DFT results

| Compound | Symmetry | Case | Method | Result | observed |
|---|---|---|---|---|---|
| HfNb2O8Zr | Pm | - | PBEsol | crystal density 7.396 g/cm³; mean distance to the closest neighbouring atom 2.065 Å; length of lattice vector a 5.348 Å; b-axis lattice constant 3.279 Å; lattice constant c 7.808 Å; β angle of the conventional unit cell 106.9 degrees | - |
| Cl2CoP2Ti2 | Cm | - | PBEsol | crystal density 4.027 g/cm³; mean distance to the closest neighbouring atom 2.278 Å; length of lattice vector a 12.73 Å; b-axis lattice constant 3.247 Å; lattice constant c 5.798 Å; β angle of the conventional unit cell 98.34 degrees | - |
| BGa3In2N6 | P3m1 | - | PBEsol | crystal density 6.261 g/cm³; mean distance to the closest neighbouring atom 1.878 Å; length of lattice vector a 3.207 Å; lattice constant c 15.89 Å; average nearest-neighbor distance at the 4-coordinate B site 1.816 Å | - |
| C3HfSi2 | P6_3mc | - | PBE | crystal density 6.097 g/cm³; mean distance to the closest neighbouring atom 1.943 Å; length of lattice vector a 3.231 Å; lattice constant c 16.31 Å; average nearest-neighbor distance at the 4-coordinate Hf site 2.124 Å | - |
| Al3Pt | C2/m | - | PBEsol | crystal density 7.535 g/cm³; mean distance to the closest neighbouring atom 2.575 Å; length of lattice vector a 8.661 Å; b-axis lattice constant 3.093 Å; lattice constant c 4.589 Å; β angle of the conventional unit cell 98.29 degrees | - |
| L21-AlNi2Ti | - | - | PBEsol | crystal density 6.455 g/cm³; mean distance to the closest neighbouring atom 2.523 Å; length of lattice vector a 5.826 Å; average nearest-neighbor distance at the 8-coordinate Ti site 2.523 Å | density = 6.38 g/cm³ (DO3), a = 5.872 Å (Cu2MnAl type) |
| MnTe | R-3m | - | PBEsol | crystal density 6.679 g/cm³; mean distance to the closest neighbouring atom 2.831 Å; length of lattice vector a 3.987 Å; lattice constant c 9.890 Å; average nearest-neighbor distance at the 6-coordinate Te site 2.831 Å | MnTe (hexagonal, P63/mmc): density = 6 g/cm³ (298 K) |
| fluorite-type O2Si | - | - | PBEsol | crystal density 4.245 g/cm³; mean distance to the closest neighbouring atom 1.969 Å; length of lattice vector a 4.547 Å; smallest separation between any silicon atom and another atom 1.969 Å | O2Si (phase not stated): density = 2.65 g/cm³ (crystalline) |
| BiI | P6_3/mmc | - | PBE+D3(BJ) | crystal density 6.056 g/cm³; mean distance to the closest neighbouring atom 3.173 Å; length of lattice vector a 5.789 Å; lattice constant c 6.347 Å; smallest separation between any bismuth atom and another atom 3.173 Å | - |
| PbSeSn2Te2 | P2_1/m | - | PBE | crystal density 6.753 g/cm³; mean distance to the closest neighbouring atom 3.106 Å; length of lattice vector a 7.762 Å; b-axis lattice constant 4.486 Å; lattice constant c 11.00 Å; β angle of the conventional unit cell 90.01 degrees | - |
| PtGe | P63/mmc | - | PBEsol | crystal density 13.12 g/cm³; mean distance to the closest neighbouring atom 2.581 Å; length of lattice vector a 3.820 Å; lattice constant c 5.360 Å; smallest separation between any platinum atom and another atom 2.581 Å | - |
| MoO9Te2 | P4/mmm | - | PBE | crystal density 4.875 g/cm³; mean distance to the closest neighbouring atom 1.910 Å; length of lattice vector a 3.831 Å; lattice constant c 11.49 Å; average nearest-neighbor distance at the 6-coordinate Te site 1.920 Å | - |
| Na2PbSn | P6_3/mmc | - | PBEsol | crystal density 5.126 g/cm³; mean distance to the closest neighbouring atom 3.149 Å; length of lattice vector a 5.362 Å; lattice constant c 9.677 Å; average nearest-neighbor distance at the 3-coordinate Pb site 3.096 Å | - |
| AgGaO2 | P4/mmm | - | rev-vdW-DF2 | crystal density 6.744 g/cm³; mean distance to the closest neighbouring atom 2.077 Å; length of lattice vector a 3.799 Å; lattice constant c 3.576 Å; average nearest-neighbor distance at the 4-coordinate Ag site 2.609 Å | - |
| C3Si5 | Pm | - | r²SCAN | crystal density 2.937 g/cm³; mean distance to the closest neighbouring atom 1.835 Å; length of lattice vector a 4.698 Å; b-axis lattice constant 3.176 Å; lattice constant c 6.687 Å; β angle of the conventional unit cell 90.45 degrees | - |
| IrP4 | Immm | - | PBE+D3(BJ) | crystal density 7.052 g/cm³; mean distance to the closest neighbouring atom 2.342 Å; length of lattice vector a 3.285 Å; b-axis lattice constant 4.730 Å; lattice constant c 9.581 Å; average nearest-neighbor distance at the 8-coordinate Ir site 2.472 Å | - |
| AgAlCl4 | P-42c | - | PBEsol | crystal density 2.655 g/cm³; mean distance to the closest neighbouring atom 2.219 Å; length of lattice vector a 5.798 Å; lattice constant c 10.29 Å; average nearest-neighbor distance at the 4-coordinate Ag site 2.541 Å | - |
| CHfNTa | P3m1 | P3m1 atomic arrangement with 62% mixed pairs | PBEsol | crystal density 13.88 g/cm³; mean distance to the closest neighbouring atom 2.235 Å; length of lattice vector a 6.095 Å; lattice constant c 5.735 Å | - |
| AlAs4GaIn2 | P3m1 | - | PBE | crystal density 4.887 g/cm³; mean distance to the closest neighbouring atom 2.553 Å; length of lattice vector a 4.205 Å; lattice constant c 13.89 Å; average nearest-neighbor distance at the 4-coordinate As site 2.587 Å | - |
| CuMnPd2 | Fm-3m | - | PBEsol | crystal density 10.11 g/cm³; mean distance to the closest neighbouring atom 2.604 Å; length of lattice vector a 6.015 Å; average nearest-neighbor distance at the 8-coordinate Cu site 2.604 Å | - |
| AlO6Y3 | R-3 | - | r²SCAN | crystal density 4.986 g/cm³; mean distance to the closest neighbouring atom 2.087 Å; length of lattice vector a 5.505 Å; lattice constant c 29.67 Å; average nearest-neighbor distance at the 6-coordinate Y site 2.272 Å | - |
| BiO10Sb2Ta | Pm | - | PBE | crystal density 6.288 g/cm³; mean distance to the closest neighbouring atom 1.979 Å; length of lattice vector a 3.916 Å; b-axis lattice constant 3.964 Å; lattice constant c 13.50 Å; β angle of the conventional unit cell 90.04 degrees | - |
| CSi5Sn2 | Cmm2 | - | PBEsol | crystal density 4.006 g/cm³; mean distance to the closest neighbouring atom 2.203 Å; length of lattice vector a 7.606 Å; b-axis lattice constant 7.743 Å; lattice constant c 5.488 Å; average nearest-neighbor distance at the 4-coordinate C site 2.134 Å | - |
| NaH | Fm-3m | -0.5% biaxial strain in the (001) plane | PBEsol | crystal density 1.457 g/cm³; mean distance to the closest neighbouring atom 2.385 Å; minimum first-shell coordination distance d_min of H 2.385 Å; longest H–X distance (X = first-shell neighbor) 2.404 Å; relative change in the (001) interplanar spacing 0.259 % | unstrained NaH (rock-salt, Fm-3m): density = 1.36 g/cm³ |
| TaW | I4_1/amd | - | PBE | crystal density 17.80 g/cm³; mean distance to the closest neighbouring atom 2.806 Å; length of lattice vector a 6.479 Å; lattice constant c 6.484 Å | - |
| VSSe | P-3m1 | - | PBE+D3(BJ) | crystal density 4.979 g/cm³; mean distance to the closest neighbouring atom 2.389 Å; length of lattice vector a 3.218 Å; lattice constant c 12.05 Å; average nearest-neighbor distance at the 6-coordinate V site 2.415 Å | - |
| Al2In6N7P | Cm | - | PBE | crystal density 5.757 g/cm³; mean distance to the closest neighbouring atom 2.096 Å; length of lattice vector a 24.11 Å; b-axis lattice constant 3.518 Å; lattice constant c 6.131 Å; β angle of the conventional unit cell 104.7 degrees | - |
| Al2As4BGa | P3m1 | - | PBEsol | crystal density 4.390 g/cm³; mean distance to the closest neighbouring atom 2.312 Å; length of lattice vector a 3.844 Å; lattice constant c 12.84 Å; average distance from the As site to its first coordination shell 2.368 Å | - |
| CdSe2Zn | R3m | - | PBEsol | crystal density 5.523 g/cm³; mean distance to the closest neighbouring atom 2.491 Å; length of lattice vector a 4.135 Å; lattice constant c 20.46 Å; average nearest-neighbor distance at the 4-coordinate Se site 2.543 Å | - |
| AlCo | P2_13 | - | r²SCAN | crystal density 5.998 g/cm³; mean distance to the closest neighbouring atom 2.358 Å; length of lattice vector a 4.565 Å; average nearest-neighbor distance at the 13-coordinate Al site 2.620 Å | AlCo (B2, Pm-3m): density = 6.14 g/cm³ (from lattice parameters) |
| V3Ru | Fm-3m | - | PBEsol | crystal density 8.188 g/cm³; mean distance to the closest neighbouring atom 2.557 Å; length of lattice vector a 5.906 Å; average nearest-neighbor distance at the 8-coordinate Ru site 2.557 Å | - |
| O2Ti | P3_121 | - | PBEsol | crystal density 2.245 g/cm³; mean distance to the closest neighbouring atom 1.808 Å; length of lattice vector a 5.712 Å; lattice constant c 6.273 Å; smallest separation between any titanium atom and another atom 1.808 Å | O2Ti (rutile, P42/mnm): density = 4.26 g/cm³ (specific gravity) |